In the lab, NaHO (Cmcm) shows a density of 2.03 g/cm³.
Q: What does r2SCAN give for NaHO (Cmc21, orthorhombic)?
A: The D_calc is 2.240 g/cm3, the ⟨dNN⟩ is 1.416 Å, the lattice parameter a is 3.437 Å, the lattice parameter b is 10.29 Å, the cell parameter along the c axis is 3.352 Å and the ⟨dNN⟩ (Na site, 11-fold coordination) is 2.556 Å.

Task: estimate the HSE06 result for K2MgGeTe4 (I-42m, tetragonal).
Answer: D_calc 4.204 g/cm3, ⟨dNN⟩ 2.881 Å, lattice parameter a 8.680 Å, cell parameter along the c axis 7.188 Å and ⟨dNN⟩ (Ge site, 4-fold coordination) 2.605 Å

Q: What does r2SCAN give for Sc2Mn3RuSi4 (C222, orthorhombic)?
A: The D_calc is 5.162 g/cm3, the ⟨dNN⟩ is 2.469 Å, the lattice parameter a is 5.376 Å, the lattice parameter b is 10.44 Å, the cell parameter along the c axis is 5.369 Å and the mean bond length at the Mn site for 4-fold coordination is 2.386 Å.

Task: estimate the PBEsol result for NbPb2CGe2 (I-4m2, tetragonal).
Answer: D_calc 8.245 g/cm3, ⟨dNN⟩ 2.413 Å, lattice parameter a 3.419 Å, cell parameter along the c axis 22.90 Å and ⟨dNN⟩ (Nb site, 4-fold coordination) 2.582 Å

Q: What does r2SCAN give for Ag5Cu4 (I4/mmm, tetragonal)?
A: The D_calc is 9.918 g/cm3, the ⟨dNN⟩ is 2.663 Å and the cell parameter along the c axis is 3.646 Å.

Task: estimate the r2SCAN result for Cs2NaLiZn2O4 (Cm).
Answer: D_calc 4.986 g/cm3, ⟨dNN⟩ 2.194 Å, lattice parameter a 12.16 Å, lattice parameter b 3.521 Å, cell parameter along the c axis 8.799 Å and angle β between the conventional lattice vectors a and c 119.9 deg

Task: estimate the r2SCAN result for Ag4Au4Ge (I4/mmm, tetragonal).
Answer: D_calc 13.69 g/cm3, ⟨dNN⟩ 2.856 Å, lattice parameter a 8.621 Å, cell parameter along the c axis 4.216 Å and ⟨dNN⟩ (Au site, 12-fold coordination) 2.917 Å

Q: What does HSE06 give for Cu2AlGaSe4 (I-4, tetragonal)?
A: The D_calc is 5.080 g/cm3, the ⟨dNN⟩ is 2.417 Å, the lattice parameter a is 5.644 Å, the cell parameter along the c axis is 11.07 Å and the ⟨dNN⟩ (Se site, 4-fold coordination) is 2.429 Å.

Measurements on unstrained RhAl (Pm-3m) find a density of 8.1 g/cm³ (X-ray).
Task: estimate the r2SCAN result for CsCl-type RhAl (uniaxial strain ∥ [110]: +1%).
Answer: D_calc 8.130 g/cm3, ⟨dNN⟩ 2.572 Å, smallest first-neighbour distance of rhodium 2.572 Å, distance from rhodium to the furthest atom in its first coordination sphere 2.593 Å and average lateral strain -0.260 %

Task: estimate the HSE06 result for BaCaS4 (P2/c).
Answer: D_calc 3.170 g/cm3, ⟨dNN⟩ 2.414 Å, lattice parameter a 8.952 Å, lattice parameter b 4.628 Å, cell parameter along the c axis 8.743 Å and angle β between the conventional lattice vectors a and c 117.9 deg

Task: estimate the r2SCAN result for Al2InSe2S2 (Cm, monoclinic).
Answer: D_calc 4.494 g/cm3, ⟨dNN⟩ 2.523 Å, lattice parameter a 12.03 Å, lattice parameter b 3.656 Å, cell parameter along the c axis 6.666 Å and angle β between the conventional lattice vectors a and c 99.69 deg

Experimentally, AuCu (tetra-auricupride, P4/mmm) has a density of 15.03 g/cm³.
Task: estimate the r2SCAN result for AuCu (Pm-3m, cubic).
Answer: D_calc 14.92 g/cm3, ⟨dNN⟩ 2.661 Å, lattice parameter a 3.072 Å and ⟨dNN⟩ (Au site, 8-fold coordination) 2.661 Å

Task: estimate the r2SCAN result for ScZr4Zn (Cmmm, orthorhombic).
Answer: D_calc 6.042 g/cm3, ⟨dNN⟩ 2.976 Å, lattice parameter a 4.650 Å, lattice parameter b 14.83 Å, cell parameter along the c axis 3.788 Å and ⟨dNN⟩ (Zn site, 12-fold coordination) 3.161 Å

Task: estimate the r2SCAN+D3(BJ) result for SnTe2 (P21/c).
Answer: D_calc 5.568 g/cm3, ⟨dNN⟩ 2.775 Å, lattice parameter a 7.321 Å, lattice parameter b 8.737 Å, cell parameter along the c axis 7.320 Å and angle β between the conventional lattice vectors a and c 107.7 deg

Task: estimate the r2SCAN+D3(BJ) result for ReMoS3Te (P3m1).
Answer: D_calc 7.318 g/cm3, ⟨dNN⟩ 2.450 Å, lattice parameter a 3.199 Å, cell parameter along the c axis 12.96 Å and ⟨dNN⟩ (Re site, 6-fold coordination) 2.565 Å

Q: What does r2SCAN give for Ca3HgF8 (Pm-3m, cubic)?
A: The D_calc is 4.759 g/cm3, the ⟨dNN⟩ is 2.368 Å, the lattice parameter a is 5.485 Å, the mean bond length at the Ca site for 8-fold coordination is 2.365 Å and the mean bond length at the Hg site for 8-fold coordination is 2.407 Å.